Simulation summary

crystal  space group  case  theory  volume [Å³/atom]
Ag5Cu  Cmmm  +1.5% biaxial strain parallel to (001)  SevenNet-l3i5 (machine-learned potential)  17.2
C4H12AgN2O6  C2/c  -  HSE06+D3(BJ)  8.5
Sc5LaSiSe3S2  Cm  -  DFT-r2SCAN  21.1
LiSc4Ru2  R-3m  -  DFT-r2SCAN  18.9